InO₃Sm(1 2 1) surface [Pnma] by band alignment in G0W0 (on r²SCAN's bands) (remark: about 0.6 eV more on a face of like energy; 4f levels left out) => barrier for electrons from rutile TiO2 by G0W0 at the most stable face 1.70 eV